Simulation summary

Compound & Space group & Case & Method & Result \\
\hline
SrTaIr2Al & I-4m2 & - & v2-sregTM & N(E) within ~0.2 eV of EF 0.715 states/eV per atom \\
Mg₅SSe₄ & Immm & at 4 gigapascals & HSE06 hybrid DFT & calculated bandgap energy 2.8 eV \\